Simulation summary

Crystal	Space group	Method	D(EF) [per eV per atom]
orthorhombic CaAu4In	Cmmm, no. 65	r2SCAN	0.31